First-principles data

Task: estimate the LAK on r2SCAN geometries result for an O atom (neighbours Ga at 1.86 Å (which has 4 O), Zn at 1.91 Å (4 O), Ga at 1.93 Å (5 O); 2.43 Å from the defect) at interstitial H (charge 0; as H on metal; nearest metals Zn at 1.8 Å, Zn at 2.4 Å, Ga at 2.4 Å, In at 2.5 Å and In at 2.9 Å) in amorphous InGaZnO4 (remark: a learned potential made the glass; this form is never the stable one in HSE06).
Answer: isotropic ¹⁷O hyperfine coupling -28.6 MHz, principal ¹⁷O hyperfine value (smallest in size) -13.3 MHz, principal ¹⁷O hyperfine value (middle in size) -13.4 MHz and principal ¹⁷O hyperfine value (largest in size) -59.0 MHz

Q: What does ωB97M-V//r2SCAN+rVV10 give for TaCl5 adsorbed on α-quartz SiO2(0001) with 9.7 geminal silanols per nm² (coverage 0.70 per nm², intact) (remark: the same calculation in r2SCAN+rVV10 missed its lab check)?
A: The adsorption energy (negative if bound) is -1.09 eV.

Q: What does PBEsol on HSE06 geometries give for the P_C–N_C complex in 4H-SiC (4H polytype, charge +1, spin 1/2, on the hexagonal site of C and the hexagonal site of C, about C1 symmetry, nucleus: N with 4 Si at 1.88 to 1.90 Å, part of the defect, 1.88 Å from the atom with the most spin) (remark: sensitive to the k-mesh)?
A: The isotropic ¹⁴N hyperfine coupling a is 47.4 MHz, the axial ¹⁴N hyperfine coupling b (A∥ = a + 2b) is 1.10 MHz, the quadrupole coupling eQVzz/h of ¹⁴N is -0.74 MHz and the net spin on the atom (in its Voronoi cell) is 0.046 electrons.

Q: What does DFT-r2SCAN give for interstitial aluminum atom at a 30° Shockley partial dislocation in cubic Si [Fd-3m] (Burgers vector 1/6⟨112⟩, line along ⟨110⟩, glide plane (111), core structure: glide set, with its core atoms paired along the line, one defect per 15.4 Å of line) (remark: not checked against measurements)?
A: The transition level above the bulk valence band (+1/0, at the core) is 0.60 eV.

Task: estimate the DFT-HSE06 result for Y-doped wurtzite AlN (16.7% of cations replaced), dopants in full columns along [0001] (monodomain state, Al40Y8N48 cell at its equilibrium lattice parameters) (remark: not checked against measurements).
Answer: elastic constant C11 323 GPa, elastic constant C12 146 GPa, elastic constant C13 112 GPa, elastic constant C33 318 GPa and elastic constant C44 102 GPa

Q: What does HSE06 on r2SCAN+rVV10 geometries give for the P21/c phase of Hf0.5Zr0.5O2 (coherent with the (001) plane of the polar phase at +3% biaxial strain, in its own most stable orientation, one SQS supercell (Hf16Zr16O64)) (remark: not checked against measurements)?
A: The highest filled level relative to the polar Pca21 film's (aligned at the anions) is 0.04 eV and the lowest empty level relative to the polar Pca21 film's (aligned at the anions) is -0.29 eV.

Q: What does r2SCAN molecular dynamics give for a lattice N atom given an initial recoil energy in Si3N4 (β-Si3N4 structure, on a threefold axis, bonded to 3 Si, 182-atom cell at 0 K, kicked along [-0.73 0.22 0.51 1], 40° from pointing at a bonded neighbour, on a line that passes 0.4 Å from the Si atom 4.3 Å ahead, one trajectory after a recoil of 15.7 eV)?
A: The distance of the struck atom from its site (at 25.98 fs) is 1.83 Å, the distance of the struck atom from its site (at 40.13 fs) is 2.00 Å, the distance of the struck atom from its site (at 59.14 fs) is 2.18 Å, the distance of the struck atom from its site (at 88.28 fs) is 1.87 Å, the distance of the struck atom from its site (at 129.88 fs) is 1.51 Å and the distance of the struck atom from its site (at 196.11 fs) is 1.23 Å.

Task: estimate the r2SCAN+rVV10 result for an N atom (in H3NSi3; bonded to 3 Si, and to Rh of the surface) of reacted trisilylamine (split into H3NSi3 (on Rh) and 6 × H (on Rh)) on adsorbate-free Rh (111) facet (at a coverage of 1.01/nm²) (remark: other products may be lower).
Answer: bond length N-Si 1.81 Å, bond length N-Rh (to the surface) 2.20 Å and height above the adsorbate-free surface's top heavy atom 2.2 Å